Mg (R-3m, No. 166) by PET-OMat-S (machine-learned potential) → compression modulus 30 GPa [measured: Mg (hcp, P63/mmc): bulk modulus = 35.6 GPa (298 K, annealed)]
Pb3La (Pm-3m, No. 221), at the lattice parameters of LaSn3 by rev-vdW-DF2 → compression modulus 66 GPa